Simulation summary

Ca5Al2P6 (Pbam), at 300 K
functional: r²SCAN
lattice thermal conductivity: 4.4 W/m-K
lattice thermal conductivity κ$_{pure}$ of isotopically pure material: 4.5 W/m-K
κ$_L$ at 100 nm grain size: 3.2 W/m-K
lattice thermal diffusivity α$_L$: 2.6 mm²/s
heat capacity at constant volume (C$_v$): 1.69 MJ/(m³ K)
C$_v$-weighted anharmonic phonon linewidth as % of frequency: 1.4

InPO$_4$ (Pnma), T = 300 K
functional: r²SCAN
phonon thermal conductivity along the a axis: 4.6 W/m-K
lattice thermal conductivity κ$_l$ in the b direction: 4.1 W/m-K
c-axis phonon thermal conductivity k$_{ph}$: 3.9 W/m-K

EuSbO4 (P21/c), at 600 K
functional: r²SCAN
phonon thermal conductivity along the a axis: 2.0 W/m-K
lattice thermal conductivity κ$_l$ in the b direction: 3.2 W/m-K
c-axis phonon thermal conductivity k$_{ph}$: 3.4 W/m-K

ordered inverse spinel Mg$_2$SnO$_4$ (P4$_1$22), T = 300 K
functional: r²SCAN
phonon thermal conductivity along the a axis: 17 W/m-K
lattice thermal conductivity κ$_l$ in the b direction: 17 W/m-K
c-axis phonon thermal conductivity k$_{ph}$: 18 W/m-K

lithium cobalt tungsten oxide (Li$_2$CoW$_2$O$_8$) (P$\bar{1}$), T = 300 K
functional: r2SCAN+U
phonon thermal conductivity along the a axis: 5.5 W/m-K
lattice thermal conductivity κ$_l$ in the b direction: 4.8 W/m-K
c-axis phonon thermal conductivity k$_{ph}$: 4.4 W/m-K

aluminum phosphide (AlP) (P4$_2$/mnm), T = 300 K
functional: r²SCAN
lattice thermal conductivity: 54 W/m-K
lattice thermal conductivity κ$_{pure}$ of isotopically pure material: 54 W/m-K
κ$_L$ at 100 nm grain size: 22 W/m-K
lattice thermal diffusivity α$_L$: 34 mm²/s
heat capacity at constant volume (C$_v$): 1.59 MJ/(m³ K)
C$_v$-weighted anharmonic phonon linewidth as % of frequency: 0.44
lab value: AlP (F-43m): thermal conductivity = 0.9 W/(cm K) (300 K)

strontium oxide (SrO$_2$) (C2/c), T = 300 K
functional: r²SCAN
lattice thermal conductivity: 5.5 W/m-K
lattice thermal conductivity κ$_{pure}$ of isotopically pure material: 5.5 W/m-K
κ$_L$ at 100 nm grain size: 4.2 W/m-K
lattice thermal diffusivity α$_L$: 2.3 mm²/s
heat capacity at constant volume (C$_v$): 2.36 MJ/(m³ K)
C$_v$-weighted anharmonic phonon linewidth as % of frequency: 3.1

Ba2Bi2O2Te3 (C2/m), at 300 K
functional: r2SCAN+rVV10
phonon thermal conductivity along the a axis: 0.92 W/m-K
lattice thermal conductivity κ$_l$ in the b direction: 2.5 W/m-K
c-axis phonon thermal conductivity k$_{ph}$: 1.1 W/m-K

Y2SeS2 (Immm), at 600 K
functional: r2SCAN+rVV10
phonon thermal conductivity along the a axis: 4.8 W/m-K
lattice thermal conductivity κ$_l$ in the b direction: 3.8 W/m-K
c-axis phonon thermal conductivity k$_{ph}$: 2.4 W/m-K

ZrS3 (P21/m), at 300 K
functional: r2SCAN+rVV10
lattice thermal conductivity: 12 W/m-K
lattice thermal conductivity κ$_{pure}$ of isotopically pure material: 12 W/m-K
κ$_L$ at 100 nm grain size: 6.8 W/m-K
lattice thermal diffusivity α$_L$: 7.0 mm²/s
heat capacity at constant volume (C$_v$): 1.75 MJ/(m³ K)
C$_v$-weighted anharmonic phonon linewidth as % of frequency: 1.1

Sc2CrTeO8 (No. 65), at T = 300 K
functional: r²SCAN
lattice thermal conductivity: 18 W/m-K
lattice thermal conductivity κ$_{pure}$ of isotopically pure material: 18 W/m-K
κ$_L$ at 100 nm grain size: 11 W/m-K
lattice thermal diffusivity α$_L$: 6.5 mm²/s
heat capacity at constant volume (C$_v$): 2.71 MJ/(m³ K)
C$_v$-weighted anharmonic phonon linewidth as % of frequency: 1.3

BaGa$_2$Se$_2$S$_2$ (Cccm), T = 600 K
functional: r2SCAN+rVV10
phonon thermal conductivity along the a axis: 2.8 W/m-K
lattice thermal conductivity κ$_l$ in the b direction: 1.2 W/m-K
c-axis phonon thermal conductivity k$_{ph}$: 1.0 W/m-K

Li$_{16}$Nb$_2$ON$_8$ (R$\bar{3}$), T = 600 K
functional: r²SCAN
phonon thermal conductivity along the a axis: 3.1 W/m-K
lattice thermal conductivity κ$_l$ in the b direction: 3.1 W/m-K
c-axis phonon thermal conductivity k$_{ph}$: 3.0 W/m-K

dysprosium copper sulfide (DyCuS$_2$) (Pnma), T = 300 K
functional: r²SCAN
lattice thermal conductivity: 2.0 W/m-K
lattice thermal conductivity κ$_{pure}$ of isotopically pure material: 2.0 W/m-K
κ$_L$ at 100 nm grain size: 1.4 W/m-K
lattice thermal diffusivity α$_L$: 1.1 mm²/s
heat capacity at constant volume (C$_v$): 1.87 MJ/(m³ K)
C$_v$-weighted anharmonic phonon linewidth as % of frequency: 4.8

strontium manganese zirconium sulfide (Sr$_2$MnZrS$_5$) (Cmc2$_1$), T = 300 K
functional: r²SCAN
lattice thermal conductivity: 1.5 W/m-K
lattice thermal conductivity κ$_{pure}$ of isotopically pure material: 1.5 W/m-K
κ$_L$ at 100 nm grain size: 1.2 W/m-K
lattice thermal diffusivity α$_L$: 0.90 mm²/s
heat capacity at constant volume (C$_v$): 1.64 MJ/(m³ K)
C$_v$-weighted anharmonic phonon linewidth as % of frequency: 3.5

vanadium rhodium arsenide (VRhAs) (Pnma), T = 600 K
functional: r²SCAN
lattice thermal conductivity: 3.8 W/m-K
lattice thermal conductivity κ$_{pure}$ of isotopically pure material: 3.8 W/m-K
κ$_L$ at 100 nm grain size: 2.9 W/m-K
lattice thermal diffusivity α$_L$: 1.4 mm²/s
heat capacity at constant volume (C$_v$): 2.77 MJ/(m³ K)
C$_v$-weighted anharmonic phonon linewidth as % of frequency: 1.8

HgAs$_2$O$_6$ (P$\bar{3}$1m), T = 300 K
functional: r²SCAN
phonon thermal conductivity along the a axis: 11 W/m-K
lattice thermal conductivity κ$_l$ in the b direction: 11 W/m-K
c-axis phonon thermal conductivity k$_{ph}$: 3.8 W/m-K

thallium thulium selenide (TlTmSe$_2$) (R$\bar{3}$m), T = 300 K
functional: r2SCAN+rVV10
phonon thermal conductivity along the a axis: 1.8 W/m-K
lattice thermal conductivity κ$_l$ in the b direction: 1.8 W/m-K
c-axis phonon thermal conductivity k$_{ph}$: 1.3 W/m-K

barium ytterbium ruthenium oxide (Ba$_4$YbRu$_3$O$_{12}$) (Cm), T = 600 K
functional: r²SCAN
phonon thermal conductivity along the a axis: 1.2 W/m-K
lattice thermal conductivity κ$_l$ in the b direction: 1.2 W/m-K
c-axis phonon thermal conductivity k$_{ph}$: 1.3 W/m-K

In3AlP4 (P-43m), at 600 K
functional: r²SCAN
lattice thermal conductivity: 15 W/m-K
lattice thermal conductivity κ$_{pure}$ of isotopically pure material: 15 W/m-K
κ$_L$ at 100 nm grain size: 5.6 W/m-K
lattice thermal diffusivity α$_L$: 9.1 mm²/s
heat capacity at constant volume (C$_v$): 1.65 MJ/(m³ K)
C$_v$-weighted anharmonic phonon linewidth as % of frequency: 1.3

CsNdZnTe3 (Cmcm), at 300 K
functional: r2SCAN+rVV10
lattice thermal conductivity: 0.94 W/m-K
lattice thermal conductivity κ$_{pure}$ of isotopically pure material: 0.94 W/m-K
κ$_L$ at 100 nm grain size: 0.79 W/m-K
lattice thermal diffusivity α$_L$: 0.86 mm²/s
heat capacity at constant volume (C$_v$): 1.09 MJ/(m³ K)
C$_v$-weighted anharmonic phonon linewidth as % of frequency: 2.8

LiMnPO$_4$ (Cmcm), T = 300 K
functional: r2SCAN+U
phonon thermal conductivity along the a axis: 6.2 W/m-K
lattice thermal conductivity κ$_l$ in the b direction: 5.4 W/m-K
c-axis phonon thermal conductivity k$_{ph}$: 6.3 W/m-K

PtGeO$_4$ (C2/m), T = 300 K
functional: r2SCAN+rVV10
lattice thermal conductivity: 60 W/m-K
lattice thermal conductivity κ$_{pure}$ of isotopically pure material: 61 W/m-K
κ$_L$ at 100 nm grain size: 25 W/m-K
lattice thermal diffusivity α$_L$: 23 mm²/s
heat capacity at constant volume (C$_v$): 2.57 MJ/(m³ K)
C$_v$-weighted anharmonic phonon linewidth as % of frequency: 0.76

spinel Co$_3$Se$_4$, T = 600 K
functional: r²SCAN
lattice thermal conductivity: 8.0 W/m-K
lattice thermal conductivity κ$_{pure}$ of isotopically pure material: 8.2 W/m-K
κ$_L$ at 100 nm grain size: 5.2 W/m-K
lattice thermal diffusivity α$_L$: 3.5 mm²/s
heat capacity at constant volume (C$_v$): 2.28 MJ/(m³ K)
C$_v$-weighted anharmonic phonon linewidth as % of frequency: 0.90

MgZnF4 (Pnc2), at 300 K
functional: r²SCAN
lattice thermal conductivity: 6.4 W/m-K
lattice thermal conductivity κ$_{pure}$ of isotopically pure material: 6.4 W/m-K
κ$_L$ at 100 nm grain size: 4.8 W/m-K
lattice thermal diffusivity α$_L$: 2.0 mm²/s
heat capacity at constant volume (C$_v$): 3.14 MJ/(m³ K)
C$_v$-weighted anharmonic phonon linewidth as % of frequency: 2.1

lutetium bismuth oxide (LuBiO$_2$) (R$\bar{3}$m), T = 300 K
functional: r²SCAN
remark: metallic, and in good metals electrons carry most of the heat; the lattice part leaves out scattering by electrons, so may be too high
phonon thermal conductivity along the a axis: 7.5 W/m-K
lattice thermal conductivity κ$_l$ in the b direction: 7.5 W/m-K
c-axis phonon thermal conductivity k$_{ph}$: 6.8 W/m-K

Cd$_2$OSe (Pnma), T = 300 K
functional: r²SCAN
lattice thermal conductivity: 1.2 W/m-K
lattice thermal conductivity κ$_{pure}$ of isotopically pure material: 1.2 W/m-K
κ$_L$ at 100 nm grain size: 1.0 W/m-K
lattice thermal diffusivity α$_L$: 0.64 mm²/s
heat capacity at constant volume (C$_v$): 1.87 MJ/(m³ K)
C$_v$-weighted anharmonic phonon linewidth as % of frequency: 4.9

BiMnSbO$_6$ (P$\bar{3}$1c), T = 600 K
functional: r2SCAN+U
lattice thermal conductivity: 3.0 W/m-K
lattice thermal conductivity κ$_{pure}$ of isotopically pure material: 3.0 W/m-K
κ$_L$ at 100 nm grain size: 2.6 W/m-K
lattice thermal diffusivity α$_L$: 0.99 mm²/s
heat capacity at constant volume (C$_v$): 3.02 MJ/(m³ K)
C$_v$-weighted anharmonic phonon linewidth as % of frequency: 2.5

epsilon-Ti$_2$N (P4$_2$/mnm), T = 600 K
functional: r²SCAN
remark: metallic, and in good metals electrons carry most of the heat; by r2SCAN, their part is 32 W/(m K) at 300 K; the lattice part leaves out scattering by electrons, so may be too high
phonon thermal conductivity along the a axis: 24 W/m-K
lattice thermal conductivity κ$_l$ in the b direction: 24 W/m-K
c-axis phonon thermal conductivity k$_{ph}$: 30 W/m-K

CrGeTe$_3$ (R$\bar{3}$), T = 600 K
functional: r2SCAN+rVV10
lattice thermal conductivity: 4.1 W/m-K
lattice thermal conductivity κ$_{pure}$ of isotopically pure material: 4.1 W/m-K
κ$_L$ at 100 nm grain size: 2.6 W/m-K
lattice thermal diffusivity α$_L$: 2.8 mm²/s
heat capacity at constant volume (C$_v$): 1.44 MJ/(m³ K)
C$_v$-weighted anharmonic phonon linewidth as % of frequency: 2.6

Ti$_8$CN$_7$ (Fm$\bar{3}$m), T = 600 K
functional: r²SCAN
remark: metallic, and in good metals electrons carry most of the heat; by r2SCAN, their part is 35 W/(m K) at 300 K; the lattice part leaves out scattering by electrons, so may be too high
lattice thermal conductivity: 19 W/m-K
lattice thermal conductivity κ$_{pure}$ of isotopically pure material: 20 W/m-K
κ$_L$ at 100 nm grain size: 11 W/m-K
lattice thermal diffusivity α$_L$: 4.8 mm²/s
heat capacity at constant volume (C$_v$): 3.97 MJ/(m³ K)
C$_v$-weighted anharmonic phonon linewidth as % of frequency: 2.5

IrSbSe$_4$ (C2/m), T = 300 K
functional: r2SCAN+rVV10
lattice thermal conductivity: 17 W/m-K
lattice thermal conductivity κ$_{pure}$ of isotopically pure material: 17 W/m-K
κ$_L$ at 100 nm grain size: 9.2 W/m-K
lattice thermal diffusivity α$_L$: 10 mm²/s
heat capacity at constant volume (C$_v$): 1.64 MJ/(m³ K)
C$_v$-weighted anharmonic phonon linewidth as % of frequency: 0.48